r²SCAN gives a hafnium substitutional on silicon next to an oxygen interstitial in α-quartz SiO2 (charge -2, C1 symmetry, atom: the defect's O, with 1 Si and 1 Hf as neighbours) a largest principal self-force constant with all other atoms frozen of 36.6 eV/Å², an on-site IFC (intermediate axis, other atoms fixed) of 12.3 eV/Å² and a minimum principal value of the onsite force-constant tensor Φ_ii (all other atoms clamped) of 4.34 eV/Å². harmonic transition-state theory on optB88-vdW//rev-vdW-DF2 gives Cl atom transfer from adsorbed AlClI3 to the Al-terminated θ-CuAl2(001) surface, leaving AlI3* (remark: the same calculation in rev-vdW-DF2 missed its lab check on barriers; no saddle was found on the path) a log10 k_b (s⁻¹ per site, unit coverages) at 300 °C of 10.4.